Simulation summary

Sb2Se2Te [R-3m], (0001) plane strained biaxially by +1% by PBE+D3(BJ) -> out-of-plane strain ε⊥ for the (0001) orientation -1.101 %